DFT results

We ran vdW-DF2 on CdZn4S3Se2 (R3m) and found that its hole mass (harmonic mean over directions) is 0.254 m_e.
We ran AK13 on monoclinic SrCaMgTe3 (C2/c) and found that its hole mass (harmonic mean over directions) is 0.521 m_e.
When monoclinic Pb4O2SBr2 (C2/m) is calculated with r2SCAN meta-GGA (remark: doubtful), the hole mass (harmonic mean over directions) is 1.456 m_e.
When tetragonal BaSrW2O8 (I-4m2) is calculated with DFT (PBEsol) (remark: doubtful), the hole mass (harmonic mean over directions) is 2.390 m_e.
We ran TASK on BaPbC4N4S4 (C2) (remark: doubtful) and found that its hole mass (harmonic mean over directions) is 2.049 m_e.
We ran r2SCAN+D3(BJ)-ATM on BaSiF6 (R-3) (remark: doubtful) and found that its hole mass (harmonic mean over directions) is 2.967 m_e.
When Sr2Na2AsPO8 (Amm2) is calculated with r2SCAN+D3(BJ), the hole mass (harmonic mean over directions) is 3.170 m_e.
We ran r2SCAN meta-GGA on Rb3LaBr6 (R-3) (remark: doubtful) and found that its hole mass (harmonic mean over directions) is 5.744 m_e.
When trigonal Al4AsSb3 (P3m1) is calculated with DFT (PBEsol) (remark: doubtful: the gap is so narrow that the bands may be inverted), the hole mass (harmonic mean over directions) is 0.206 m_e.
When half-Heusler NbIrGe is calculated with TASK, the hole mass (harmonic mean over directions) is 0.621 m_e.
We ran DFT (PBEsol) on AlGaSe5 (I-4) (remark: doubtful) and found that its hole mass (harmonic mean over directions) is 0.557 m_e.
When rhombohedral ZnSiN2 (R-3m) (+1.6% uniaxial strain along [0001]) is calculated with DFT (PBEsol), the hole mass (harmonic mean over directions) is 0.664 m_e, the energy relative to the unstrained cell is 3.065 meV/atom and the uniaxial stress, positive in tension is 7.335 GPa.
When orthorhombic Li2MgCl2Br2 (Cmmm) is calculated with DFT (PBEsol) (remark: doubtful), the hole mass (harmonic mean over directions) is 0.844 m_e.
We ran r2SCAN+D3(BJ)-ATM on monoclinic Be2Zn2Te3Se (Pm) and found that its hole mass (harmonic mean over directions) is 0.358 m_e.
When Sr3GeO4 (Amm2) is calculated with r2SCAN meta-GGA, the hole mass (harmonic mean over directions) is 0.629 m_e.
We ran HSEsol on orthorhombic Al4GaP3Se3 (Pmm2) and found that its hole mass (harmonic mean over directions) is 0.734 m_e, its shear modulus (Hill average) is 34.58 GPa, its Young's modulus (Hill average) is 87.33 GPa, its highest zone-centre vibration of the computed cell is 467.2 cm⁻¹, its energy of mixing from Ga5P3Se3 and Al5P3Se3 in the Pmm2 structure is -9.795 meV/atom and its Poisson's ratio (Hill average) is 0.263.
When rhombohedral BaSnTe2 (R-3m) is calculated with rSCAN (remark: doubtful), the hole mass (harmonic mean over directions) is 0.359 m_e.
When monoclinic Mg3Zn2S2SeTe2 (Cm) is calculated with DFT (PBEsol) (remark: doubtful), the hole mass (harmonic mean over directions) is 0.617 m_e.
We ran DFT-LDA on In3GaTeSeS2 (Pm) (remark: doubtful: it relaxed to a cell whose proportions differ from the given one's by over 8%) and found that its hole mass (harmonic mean over directions) is 0.456 m_e and its energy of mixing from In3GaTeS3 and In3GaTeSe3 in the Pm structure is -4.630 meV/atom.
When RaSnO3 (Pm-3m) is calculated with r2SCAN meta-GGA (remark: doubtful: two programs disagree under PBEsol), the hole mass (harmonic mean over directions) is 1.105 m_e.
We ran rMS-RPBEl on trigonal BaSrAl4O8 (P-31m) and found that its hole mass (harmonic mean over directions) is 2.555 m_e.
When trigonal Sr2TeI2 (P-3m1) is calculated with vdW-DF-cx, the hole mass (harmonic mean over directions) is 0.595 m_e, the shear modulus (Hill average) is 9.37 GPa, the Young's modulus (Hill average) is 23.80 GPa, the elastic constant C11 is 35.07 GPa and the elastic constant C12 is 11.91 GPa.
We ran HLE17 on monoclinic InNbS4 (P2/c) and found that its hole mass (harmonic mean over directions) is 0.641 m_e.
When orthorhombic LuTiNO2 (I2_12_12_1) is calculated with DFT (PBEsol), the hole mass (harmonic mean over directions) is 0.831 m_e.
We ran r2SCAN+D3(BJ) on Sb2Se2ICl (C2/m) and found that its hole mass (harmonic mean over directions) is 0.787 m_e, its highest zone-centre vibration of the computed cell is 221.4 cm⁻¹ and its energy of mixing from SbSeCl and SbSeI in the R-3m structure is -2.163 meV/atom.
When orthorhombic LaLuO3 (Pmn2_1) is calculated with MVS, the hole mass (harmonic mean over directions) is 3.402 m_e.
When orthorhombic Li3Sb (Immm) is calculated with DFT-LDA (remark: doubtful), the hole mass (harmonic mean over directions) is 0.274 m_e.
We ran r2SCAN meta-GGA on tetragonal MgCdSi2As4 (I-4) and found that its hole mass (harmonic mean over directions) is 0.248 m_e, its shear modulus (Hill average) is 33.74 GPa, its Young's modulus (Hill average) is 86.80 GPa, its highest zone-centre vibration of the computed cell is 390.4 cm⁻¹, its energy of mixing from MgSiAs2 and CdSiAs2 in the I-42d structure is -1.767 meV/atom and its Poisson's ratio (Hill average) is 0.286.
We ran r2SCAN+D4 on monoclinic Cd4BrCl7 (Pm) (remark: doubtful) and found that its hole mass (harmonic mean over directions) is 1.310 m_e.
We ran DFT (PBEsol) on Sr4MgTe5 (R-3m) and found that its hole mass (harmonic mean over directions) is 0.351 m_e, its shear modulus (Hill average) is 21.07 GPa, its Young's modulus (Hill average) is 53.34 GPa, its elastic constant C11 is 61.81 GPa and its elastic constant C12 is 23.78 GPa.
When YSeF (P4/nmm) is calculated with TASK (remark: doubtful), the hole mass (harmonic mean over directions) is 0.538 m_e.
We ran r2SCAN meta-GGA on monoclinic Pb2SnZnSe4 (Pm) (remark: doubtful) and found that its hole mass (harmonic mean over directions) is 0.550 m_e.